compound; method; longest Ta-Cl bond length within the adsorbate [Å]
Ta(C2H4)Cl4 adsorbed on the Al-terminated Al3Ta(110) surface; rev-vdW-DF2; 2.70